Simulation summary

| formula | case | method | remark | reaction energy (from the separated reactants to the separated products) [eV] | reaction energy (from the separated reactants to the adsorbed products, before desorption) [eV] | desorption energy of the gaseous product [eV] |
|---|---|---|---|---|---|---|
| amorphous SiO₂ with 4.1 × 10¹⁴ Si-CH₃ groups/cm² | etch step (*O)2Si(CH3)2 + HCl(g) → (*O)2SiCl(CH3) + CH4(g) (HCl replacing CH3), central Si with r(Si–O) = 1.64, 1.65 Å and r(Si–C) = 1.84, 1.85 Å before reaction, scissile bond 1.84 Å, A_cell = 1.45 nm² | RPBE//r²SCAN+rVV10 | not checked against measurements; may include the release of crowding strain; one patch of a glass that a learned potential made; one site of one small amorphous model | -1.33 | -1.26 | -0.07 |